α-cristobalite SiO2(101) with 4.9 single silanols per nm², MoCl5 adsorbed on a full inhibitor layer of (dimethylamino)trimethylsilane (bound by SiMe3(NMe2) + H* → SiC3H9* + C2H7N; 2.5 per nm²), less one molecule per cell,, 1.63 nm² cell by rev-vdW-DF2//r2SCAN+rVV10 (remark: not checked against measurements) => ΔE_ads for the molecularly adsorbed state (negative = stable) -0.69 eV
amorphous MoO3 with 4.1 OH per nm² (a model of molybdenum's native oxide), bis(ethylcyclopentadienyl)ruthenium adsorbed on a full inhibitor layer of acetic acid (bound by AcOH + OH* → C2H3O2* + H2O; 4.1 per nm²), less one molecule per cell,, 1.46 nm² cell by HSE06-D3(BJ)//r2SCAN+rVV10 (remark: not checked against measurements; a structure isn't fully relaxed; one patch of a glass that a learned potential made; the reference layer relaxed to a lower form) => ΔE_ads for the molecularly adsorbed state (negative = stable) -0.59 eV
amorphous HfO2 with 6.7 OH per nm², (cyclopentadienyl)tris(dimethylamido)zirconium adsorbed on a full inhibitor layer of aniline (bound by aniline + OH* → C6H6N* + H2O; 4.2 per nm²), 1.19 nm² cell by optB88-vdW//r2SCAN+rVV10 (remark: not checked against measurements; one patch of a glass that a learned potential made) => ΔE_ads for the molecularly adsorbed state (negative = stable) -0.95 eV
bare TiN(100) surface, H2 adsorbed on a full inhibitor layer of (dimethylamino)dimethyl(octyl)silane (bound by SiMe2(nOct)(NMe2) → SiC12H28N* + ½ H2; 1.1 per nm²), supercell area of 1.78 nm² by RPBE//r2SCAN+rVV10 (remark: r2SCAN+rVV10 missed its lab check on layers' densities and losses; the reference surface relaxed to a lower form) => ΔE_ads for the molecularly adsorbed state (negative = stable) 0.28 eV